Calculated properties

Formula  System  Method  Remark  Result
OH-terminated m-HfO$_{2}$($\bar{1}$11) (terminal OH: 2.3 nm⁻², bridging OH: 2.3 nm⁻²)  surface O atom (bonded to 2 H and Hf; donating an H bond to Cl; 0.2 Å above the adsorbate-free surface's top heavy atom) beside intact adsorbed TiCl4, surface concentration Γ = 0.76 nm⁻²  PBEsol ΔSCF on r2SCAN+rVV10 geometries  its lab check passed, but had no case like this; a bond of the surface opens  core-level O 1s binding energy (from the vacuum level of the adsorbate-free surface, calibrated to one measured line) 539.23 eV; core-level O 1s binding-energy shift (relative to the substrate's own line) 3.89 eV
cleavage of iodine from surface-bound SiBrI$_{3}$, with SiBrI$_{2}$ and I both staying adsorbed, on C54-TiSi$_{2}$(111) terminated by silicon  -  r2SCAN+rVV10//rev-vdW-DF2  not checked against measurements  reaction energy (each species adsorbed separately) -1.20 eV
the aqueous cleavage of the Si-O bond of Si(OH)3-OSi(OH)3 (a cluster model of SiO2) by F⁻  3 further explicit waters, etchant at 1 mol/L, associative path  DLPNO-CCSD(T)/CBS//B3LYP-D4 plus ωB97M-V/SMD solvation  this method missed its lab check  Gibbs energy barrier at 25 °C (largest rise from the reactants or any minimum reached first) 52.8 kJ/mol; log10 of the Eyring rate per bond in s⁻¹ (25 °C, 1 mol/L of etchant) 3.5
reaction TeBr$_{3}$(g) + e⁻ → TeBr$_{2}$⁺(g) + Br(g) + 2e⁻  -  r2SCAN-D4//ωB97X-D3(BJ)  not checked against measurements  thermochemical threshold energy at 0 K 9.84 eV
fluorinated wurtzite ZnO(10-10), with 11.9 F per nm²  reaction Zn* + 2 F* + 2 CF3COOH(g) → Zn vacancy + Zn(CF3COO)2(g) + 2 HF(g) at a top Zn atom (originally bonded to 4 F and 1 O), 1.34 nm² cell  r2SCAN+rVV10  this method missed its lab check on which materials etch; the surface is metastable, as it has a lower form  overall reaction energy per atom removed 2.28 eV
SnO$_{2}$ (tetragonal, P42/mnm) with 2.08% S occupancy of the O site (1.1×10²¹ cm⁻³)  periodic array of neutral dopants, at the undoped r2SCAN lattice, site symmetry m, no spin-orbit coupling  TASK on r2SCAN geometries  not checked against measurements; another form is close in energy, and other methods may prefer it  number of free carriers per dopant in the host's bands 0.00
initially unpassivated, dimerized germanium (100) in the buckled p(2×2) structure, after adsorbing 0.8 oxygen atoms per nm²  1.28 nm^2 surface supercell  r2SCAN+rVV10  a rebuilt layer, which a real surface needn't reach; from a provisional projection  mean O-Ge ICOHP (added O bonded to 2 Ge) -7.20 eV; mean O-Ge bond order ICOBI (added O bonded to 2 Ge) 0.87
a-In–Ga–Zn–O with cation ratio In:Ga:Zn = 10:1:1  O atom (bonded to 3 In; to 4 In without the defect; 3.59 Å from the defect) at an O vacancy (charge 0; the missing O was bonded to 3 In; nearest metals In at 1.3 Å, In at 1.9 Å, In at 2.5 Å, In at 3.6 Å and In at 3.6 Å)  LAK on r2SCAN geometries  such values missed their lab check; a learned potential made the glass; includes a lasting rearrangement of the glass  quadrupole coupling C_Q of ¹⁷O 4.39 MHz
surface reaction HN(CH$_{3}$)$_{2}$_ads → N(CH$_{3}$)$_{2}$_ads + H_ads on TiN(100), N/Ti termination  -  RPBE//rev-vdW-DF2  -  activation barrier from the adsorbed reactant 1.15 eV; energy of the transition state relative to the gas-phase reactant 0.96 eV
a-In–Ga–Zn–O with cation ratio In:Ga:Zn = 1:1:4  Zn atom (bonded to 4 O; 3.97 Å from the defect) at interstitial H (charge -1; as a hydroxyl; nearest metals In at 2.5 Å, Zn at 2.7 Å, Zn at 2.7 Å, Zn at 2.7 Å and Zn at 2.7 Å)  LAK on r2SCAN geometries  such values missed their lab check; a learned potential made the glass; metals trap two of the electrons, and in HSE06 such forms are almost never as stable as charge +1; includes a lasting rearrangement of the glass  quadrupole coupling C_Q of ⁶⁷Zn -23.1 MHz
gas-phase ion-pair formation e⁻ + MoO2MeCl → MoO2Me⁺ + Cl⁻ + e⁻  -  r2SCAN-D4//ωB97X-D3(BJ)  not checked against measurements  thermochemical threshold energy at 0 K 9.58 eV
gaseous propionic acid (EtCOOH)  C atom (bonded to 3 H and C), isolated molecule  PBEsol ΔSCF on r2SCAN+rVV10 geometries  -  core-level C 1s binding energy (from the vacuum level, calibrated to one measured line) 290.95 eV; core-level C 1s binding-energy shift (relative to C bonded to 4 H in gaseous CH4) 0.11 eV
one Cl atom filling a single Ta vacancy 0.8 Å beneath the Si-terminated (10$\bar{1}$2) facet of TaSi$_{2}$  relaxed Cl position: off-site  rev-vdW-DF2  this method missed its lab check on pure metals; metastable, as the impurity lies over 1 eV lower away from the site  substitution energy (Cl taken from gaseous HCl minus ½ H2, Ta returned to solid Ta) 1.76 eV; segregation energy (from the like site 4.2 Å deep, negative if this site is favored) -3.54 eV
amorphous oxide of In and Zn in the atomic ratio 1:1  O atom (bonded to 2 In and 2 Zn; 2.84 Å from the defect) at interstitial H (charge -1; as H on metal; nearest metals Zn at 1.8 Å, In at 1.9 Å, Zn at 2.0 Å, Zn at 3.0 Å and In at 3.1 Å)  r²SCAN  not checked against measurements; a learned potential made the glass; it may ionize in a larger cell; usually not the lowest form at this charge; without the cell's charged background, about 0.2 eV higher per unit of positive charge; with the core hole its sign may differ  initial-state O 1s binding-energy shift (relative to its element's mean in the defect-free film) -0.18 eV; initial-state O 1s binding-energy shift (relative to the same atom without the defect) -0.20 eV
a-InGaZnO_x (In:Ga:Zn = 1:2:1)  -  r²SCAN  a learned potential made the glass  share of linked metal-oxygen polyhedra that share a corner 82 %; share of linked metal-oxygen polyhedra that share an edge 18 %; share of linked metal-oxygen polyhedra that share a face 0 %
[Ga(NO$_{3}$)(OH)(H$_{2}$O)$_{4}$]⁺(aq)  octahedral, singlet, ligand bound by 1 O; ligand, in any protonation state: nitrate  B3LYP-D4/C-PCM with no outer waters  -  highest harmonic wavenumber 3817 cm-1